hexagonal Ti (titanium) (P63/mmc), point defect S_i, at 1 bar S2, assuming no compound formation
functional: r²SCAN
remark: not checked against measurements; beyond the dilute limit, so only a formal value
log10 of the equilibrium concentration of dissolved S in atoms per host atom at 100 °C: 30.4
log10 of the equilibrium concentration of dissolved S in atoms per host atom at 400 °C: 14.5
log10 of the equilibrium concentration of dissolved S in atoms per host atom at 800 °C: 7.2

cubic WN (tungsten mononitride) (Pm-3m), point defect S_i, S on the N site with the host atom pushed off it, p(H2S) = p(H2) = 1 bar, assuming no compound formation
functional: PBEsol on rescaled r2SCAN geometries
remark: not checked against measurements; the lowest interstitial has a host atom off its site, which may take a high barrier to reach; in the undisturbed crystal it would dissolve less, bind to vacancies more strongly and perhaps move faster
log10 of the equilibrium concentration of dissolved S in atoms per host atom at 100 °C: -42.5
log10 of the equilibrium concentration of dissolved S in atoms per host atom at 400 °C: -24.7
log10 of the equilibrium concentration of dissolved S in atoms per host atom at 800 °C: -16.2